Calculated properties

We ran r2SCAN+rVV10 on a ruthenium dopant on a germanium site (Ru_Ge) in cristobalite-like GeSe2 (space group No. 122) (remark: this charge state isn't settled) and found that its Bader charge on Ru for defect charge state q = -2 is 0.48 e.